Simulation summary

[ωB97M-V//PBE0-D3(BJ)] the gas-phase reaction F2 → 2 F (remark: not checked against measurements): reaction enthalpy ΔrH at T = 298 K = 150.1 kJ/mol
[ωB97M-V//PBE0-D3(BJ)] the gas-phase reaction AlMe3 + NH3 → AlMe2(NH2) + CH4 (remark: not checked against measurements): reaction enthalpy ΔHr at T = 298 K = -101.3 kJ/mol, Gibbs free energy change of the reaction at 298 K and 1 bar = -96 kJ/mol, Gibbs free energy change of the reaction at 500 K and 1 bar = -93 kJ/mol, Gibbs free energy change of the reaction at 700 K and 1 bar = -91 kJ/mol
[r2SCAN-D4//ωB97X-D3(BJ)] gas-phase silylation Rh(CH2CHCHCH2)Cp + SiH4 → Rh(CH2CHCHCH2)(SiH3) + CpH (remark: not checked against measurements): enthalpy change of the reaction at 298 K = 185.1 kJ/mol
[CCSD(T)//PBE0-D3(BJ)] the gas-phase reaction ZnMe(NiPr2) → ZnMe(NHiPr) + propene (remark: not checked against measurements): reaction enthalpy ΔHr at T = 298 K = 78.0 kJ/mol
[ωB97M-V//ωB97X-D3(BJ)] the gas-phase oxidative addition Co(CO)2(NO) + CH3OH → CoH(CH3O)(CO)2(NO) (remark: this method missed its lab check on transition metals' reaction enthalpies; spin-contaminated; a species has a lower, rearranged form; the path may end in a higher isomer of the product): enthalpy change of the reaction at 298 K = 74.8 kJ/mol, Gibbs free energy change for the reaction at 100 °C and 1 bar = 133.0 kJ/mol, Gibbs free energy change for the reaction at 200 °C and 1 bar = 148.9 kJ/mol, Gibbs free energy change for the reaction at 300 °C and 1 bar = 164.6 kJ/mol, Gibbs free energy change for the reaction at 400 °C and 1 bar = 180.2 kJ/mol
[r2SCAN-D4//PBE0-D3(BJ)] gas-phase reaction Bi(NMe2)3 + HF → BiF(NMe2)2 + HNMe2 (remark: not checked against measurements): reaction enthalpy ΔHr at T = 298 K = -75.0 kJ/mol
[r2SCAN-D4//PBE0-D3(BJ)] gas-phase reaction LaF3 + NH3 → LaF2(NH2) + HF (remark: not checked against measurements): reaction enthalpy ΔHr at T = 298 K = 144.9 kJ/mol
[PW6B95-D3(BJ)//ωB97X-D3(BJ)] the gas-phase silylation MoCl4 + SiH4 → Mo(SiH3)Cl3 + HCl (remark: not checked against measurements): enthalpy change of the reaction at 298 K = 81.0 kJ/mol
[rev-vdW-DF2//PBE0-D3(BJ)] gas-phase reaction Al(CH3)3 → Al(CH2)(CH3) + CH4 (remark: not checked against measurements): reaction enthalpy ΔrH at T = 298 K = 240.1 kJ/mol
[ωB97M-V//ωB97X-D3(BJ)] gas-phase reaction between WO2Cl2 and CH4 yielding the addition product W(CH3O)(OH)Cl2 (remark: not checked against measurements; strong spin-orbit coupling is left out): enthalpy change of the reaction at 298 K = 182.5 kJ/mol, Gibbs free energy change for the reaction at 100 °C and 1 bar = 220.0 kJ/mol, Gibbs free energy change for the reaction at 200 °C and 1 bar = 231.1 kJ/mol, Gibbs free energy change for the reaction at 300 °C and 1 bar = 242.3 kJ/mol, Gibbs free energy change for the reaction at 400 °C and 1 bar = 253.4 kJ/mol
[r2SCAN-D4//ωB97X-D3(BJ)] gas-phase protolysis Rh(C2H4)2(acac) + HCOOH → Rh(C2H4)2(HCOO) + Hacac, Hacac: acetylacetone (enol), acac: acetylacetonate (remark: the same calculation in ωB97M-V missed its lab check on transition metals' reaction enthalpies): enthalpy change of the reaction at 298 K = 44.1 kJ/mol
[CCSD(T)//ωB97X-D3(BJ)] reaction of MoO2I2 with HCl to form MoO2ClI and HI in the gas phase (remark: the same calculation in ωB97M-V missed its lab check on transition metals' reaction enthalpies): enthalpy change of the reaction at 298 K = 7.8 kJ/mol
[ωB97M-V//ωB97X-D3(BJ)] gas-phase protolysis Pt(CH3)3Cp + HCOOH → Pt(HCOO)(CH3)2Cp + CH4 (remark: this method missed its lab check on transition metals' reaction enthalpies): enthalpy change of the reaction at 298 K = -27.5 kJ/mol, Gibbs free energy change for the reaction at 100 °C and 1 bar = -8.1 kJ/mol, Gibbs free energy change for the reaction at 200 °C and 1 bar = -3.0 kJ/mol, Gibbs free energy change for the reaction at 300 °C and 1 bar = 2.2 kJ/mol, Gibbs free energy change for the reaction at 400 °C and 1 bar = 7.4 kJ/mol
[RPBE//PBE0-D3(BJ)] gas-phase reaction AlH(CH3)Cl → AlH(CH3) + Cl (remark: not checked against measurements): reaction enthalpy ΔrH at T = 298 K = 470.2 kJ/mol
[r2SCAN-D4//ωB97X-D3(BJ)] gas-phase abstraction pathway from Zn(C2H5)2 + OH to Zn(C2H4)(C2H5) + H2O: enthalpy change of the reaction at 298 K = -110.7 kJ/mol
[PBE0-D3(BJ)//ωB97X-D3(BJ)] gas-phase ligand exchange Si(CH3)3(N(CH3)2) + Zn(C2H5)2 → Si(CH2CH3)(CH3)3 + Zn(N(CH3)2)(C2H5) (remark: not checked against measurements): enthalpy change of the reaction at 298 K = 16.1 kJ/mol
[r2SCAN-D4//PBE0-D3(BJ)] gas-phase reaction Ir(acac)(cod) → Ir(CH3)(cod) + CH3C(O)CHCO, acac: acetylacetonate, cod: 1,5-cyclooctadiene (remark: not checked against measurements): reaction enthalpy ΔrH at T = 298 K = 313.9 kJ/mol
[CCSD(T)//PBE0-D3(BJ)] gas-phase reaction Ru(EtCp)2 → Ru(cyclo[C(CH2)CHCHCHCH])(EtCp) + CH3 (remark: not checked against measurements): reaction enthalpy ΔrH at T = 298 K = 337.5 kJ/mol
[PBE0-D3(BJ)] gas-phase reaction SnH3(OSiMe3) → SnH2 + SiMe3(OH) (remark: not checked against measurements): reaction enthalpy ΔHr at T = 298 K = 109.0 kJ/mol, molar reaction entropy Δ_rS_m at 298 K and 1 bar = 148 J/(mol K)
[ωB97M(2)//PBE0-D3(BJ)] gas-phase reaction Sn(OiPr)4 → SnH(OiPr)3 + Me2CO (remark: not checked against measurements): reaction enthalpy ΔHr at T = 298 K = 82.0 kJ/mol
[r2SCAN-D4//ωB97X-D3(BJ)] reaction of SiF4 with HCOOH to form SiF3OCHO and HF in the gas phase: enthalpy change of the reaction at 298 K = 58.7 kJ/mol
[rev-vdW-DF2//PBE0-D3(BJ)] gas-phase reaction RhCl(PF3)2 → Rh(PF3)2 + Cl (remark: not checked against measurements): reaction enthalpy ΔrH at T = 298 K = 367.0 kJ/mol
[r2SCAN+rVV10//PBE0-D3(BJ)] gas-phase reaction CH3CH2CHCH2 → CH3CHCHCH2 + H (remark: not checked against measurements): reaction enthalpy ΔrH at T = 298 K = 321.5 kJ/mol
[ωB97M-V//ωB97X-D3(BJ)] gas-phase abstraction Ir(EtCp)(chd) + OH → Ir(cyclo[C(CHCH3)CHCHCHCH])(chd) + H2O, chd: 1,3-cyclohexadiene (remark: this method missed its lab check on transition metals' reaction enthalpies): enthalpy change of the reaction at 298 K = -110.8 kJ/mol, Gibbs free energy change for the reaction at 100 °C and 1 bar = -117.6 kJ/mol, Gibbs free energy change for the reaction at 200 °C and 1 bar = -119.3 kJ/mol, Gibbs free energy change for the reaction at 300 °C and 1 bar = -121.0 kJ/mol, Gibbs free energy change for the reaction at 400 °C and 1 bar = -122.7 kJ/mol
[PW6B95-D3(BJ)//ωB97X-D3(BJ)] gas-phase conversion of TiF4 to Ti(SiH3)F3 via silylation by SiH4 with release of HF (remark: not checked against measurements): enthalpy change of the reaction at 298 K = 187.8 kJ/mol
[PBE0-D3(BJ)//ωB97X-D3(BJ)] the gas-phase reaction HfCl4 + Si(OCH3)(OSiH3)3 → Hf(OSi(OSiH3)3)Cl3 + CH3Cl, second reactant: a molecular model of a methoxy group; surface modeled: silica (remark: not checked against measurements): enthalpy change of the reaction at 298 K = -34.6 kJ/mol
[ωB97M(2)//PBE0-D3(BJ)] gas-phase reaction AlH2(Me-amd) → AlH + HMe-amd, HMe-amd: N,N'-dimethylacetamidine, Me-amd: N,N'-dimethylacetamidinate (remark: not checked against measurements): reaction enthalpy ΔrH at T = 298 K = 303.6 kJ/mol
[PBE0-D3(BJ)//ωB97X-D3(BJ)] gas-phase protolysis Rh(Me-amd)(CO)2 + CH3OH → Rh(CH3O)(CO)2 + HMe-amd, HMe-amd: N,N'-dimethylacetamidine, Me-amd: N,N'-dimethylacetamidinate (remark: the same calculation in ωB97M-V missed its lab check on transition metals' reaction enthalpies): enthalpy change of the reaction at 298 K = 122.7 kJ/mol
[PBE0-D3(BJ)//ωB97X-D3(BJ)] gas-phase oxidative addition RhCp + SiH2Cl2 → Rh(SiH2Cl)CpCl (remark: the same calculation in ωB97M-V missed its lab check on transition metals' reaction enthalpies): enthalpy change of the reaction at 298 K = -166.5 kJ/mol
[ωB97M-V//PBE0-D3(BJ)] gas-phase reaction AlBr2I → AlBr2 + I (remark: not checked against measurements): reaction enthalpy ΔrH at T = 298 K = 321.6 kJ/mol
[ωB97M(2)//PBE0-D3(BJ)] gas-phase reaction La(NEt2)3 → La(NHEt)(NEt2)2 + C2H4 (remark: not checked against measurements): reaction enthalpy ΔHr at T = 298 K = 84.6 kJ/mol
[CCSD(T)//ωB97X-D3(BJ)] the gas-phase ligand exchange MoO2F2 + Zn(C2H5)2 → MoO2(C2H5)F + Zn(C2H5)F (remark: not checked against measurements): enthalpy change of the reaction at 298 K = -0.7 kJ/mol